Calculated properties

Task: estimate the VASP (PBEsol, Makov-Payne) result for Ge-doped Al$_{18}$Ga$_{30}$N$_{48}$ under +2% strain.
Answer: (+/−) depth -0.835 eV and optical ionisation energy -0.0750 eV

Task: estimate the VASP (PBEsol, Makov-Payne) result for C-doped Al$_{22}$Ga$_{24}$In$_{2}$N$_{48}$ under +2% strain.
Answer: (+/−) depth -0.311 eV, correlation energy U 0.700 eV and optical ionisation energy 0.478 eV

Q: What does VASP (PBEsol, Makov-Payne) give for Se in Al39Ga9N48 at −1% strain?
A: The (+/−) depth is -0.268 eV, the correlation energy U is 0.641 eV and the optical ionisation energy is 0.602 eV.

Task: estimate the HSE (32% exact exchange) with Kumagai-Oba charge correction result for Al$_{44}$Ga$_{4}$N$_{48}$ containing sulfur as an impurity.
Answer: (+/−) depth 0.372 eV and correlation energy U 0.157 eV

Q: What does VASP (PBEsol, Makov-Payne) give for Se-doped Al$_{34}$Ga$_{14}$N$_{48}$ under −2% strain?
A: The (+/−) depth is -0.414 eV, the correlation energy U is 0.927 eV and the optical ionisation energy is 0.370 eV.

Q: What does VASP (PBEsol, Makov-Payne) give for Al$_{30}$Ga$_{16}$B$_{2}$N$_{48}$ containing tin as an impurity?
A: The (+/−) depth is -0.231 eV, the correlation energy U is 0.564 eV and the optical ionisation energy is 1.14 eV.

Q: What does HSE (32% exact exchange) with Kumagai-Oba charge correction give for Al$_{41}$Ga$_{7}$N$_{48}$ containing sulfur as an impurity?
A: The (+/−) depth is 0.219 eV and the optical ionisation energy is 1.35 eV.

Task: estimate the VASP (PBEsol, Makov-Payne) result for O in Al24Ga24N48.
Answer: (+/−) depth -0.345 eV, correlation energy U 0.775 eV and optical ionisation energy 0.868 eV

Task: estimate the VASP (PBEsol, Makov-Payne) result for Al$_{12}$Ga$_{36}$N$_{48}$ containing oxygen as an impurity.
Answer: (+/−) depth -0.708 eV and correlation energy U 1.49 eV

Task: estimate the DFT code (r2SCAN, Freysoldt) result for Sn in Al39Ga6In3N48 at +1.5% strain.
Answer: (+/−) depth 0.106 eV, correlation energy U -0.118 eV and optical ionisation energy 1.40 eV